{"formula": "chromium nitride (Cr3N)", "sg": "P312", "xc": "rev-vdW-DF2", "average DOS within approximately ±0.4 eV of the Fermi level [states/eV per atom]": 1.034}
{"formula": "RhAu4", "case": "(101) film, about 10 Å thick ({531} on the underlying cubic axes)", "xc": "GGA-PBEsol", "electron work function [eV]": 5.4}
{"formula": "ScLaO2Se", "sg": "Cmcm", "xc": "HSE06", "ΔH_f [eV atom⁻¹]": -3.2}
{"formula": "Ti-Ta-Ni compound TiTa5Ni2", "sg": "P-4m2", "xc": "EAM (force field)", "C44 [GPa]": 16.08, "highest Γ-point phonon frequency of the simulation cell [cm^-1]": 369.6, "ν (Hill average)": 0.368, "longitudinal acoustic velocity (polycrystalline average) [km s⁻¹]": 3.660, "transverse sound velocity v_t of the polycrystalline aggregate [km s⁻¹]": 1.672, "Debye temperature from elastic wave velocities [K]": 220.4}
{"formula": "tantalum cobalt telluride (TaCo2Te3)", "sg": "P2_1/m", "xc": "r²SCAN+rVV10", "average spacing between neighboring layers [Å]": 6.939}
{"formula": "Au3AgSn2", "sg": "Cmcm", "case": "(100) surface, 12.0 Å film", "xc": "GGA-PBEsol", "remark": "doubtful: the cells may differ in a second way, such as a distortion that only some of them made, so their differences needn't come from the stated change", "E_surf [J m⁻²]": 0.6}
{"formula": "ordered ZnS0.25Te0.75", "sg": "Amm2", "xc": "GW (G0W0 from PBEsol)", "calculated largest spacing between adjacent energy levels near the Fermi level [eV]": 1.084, "calculated energy gap between occupied and unoccupied states [eV]": 1.084}
{"formula": "ordered Hf2In0.5Ga0.5N", "sg": "P-6m2", "case": "(11-20) slab, 8.0 Å thick film", "xc": "r²SCAN+SOC", "remark": "doubtful", "average DOS within approximately ±0.2 eV of the Fermi level [states/eV per atom]": 0.484}